We ran r2SCAN+rVV10 on one CH4 molecule in a-SiO2 after densification (at the TS, bottleneck of one cell, ring = 7 Si + 7 O, d(bottleneck center–nearest atom) = 1.84 Å in the unperturbed host, guest–host d_min = 1.82 Å for H···O) (remark: the glass is a bond-switching model) and found that its guest harm. vib. freq. (7th highest, glass fixed) is 1390 cm-1, its guest harm. vib. freq. (8th highest, glass fixed) is 1380 cm-1, its guest harm. vib. freq. (9th highest, glass fixed) is 1340 cm-1, its guest harm. vib. freq. (10th highest, glass fixed) is 560 cm-1, its guest harm. vib. freq. (11th highest, glass fixed) is 520 cm-1 and its guest harm. vib. freq. (12th highest, glass fixed) is 420 cm-1.